Calculations on aluminum-site ruthenium in wurtzite aluminum nitride [P63mc] (net charge +2, electron spin 1/2, roughly Cs local symmetry) with r2SCAN on HSE06 geometries yield a net spin on all the Al atoms of 0.06 electrons, a net spin on all the N atoms of 0.29 electrons and a net spin on all the Ru atoms of 0.64 electrons. Calculations on the magnesium–magnesium complex (Mg_Al–Mg_Al) in alpha-alumina (S = 1 center with charge 0, pseudo-C_i symmetry) with r2SCAN on HSE06 geometries yield a net spin on all the Al atoms of -0.03 electrons, a net spin on all the Mg atoms of 0.00 electrons and a net spin on all the O atoms of 2.02 electrons.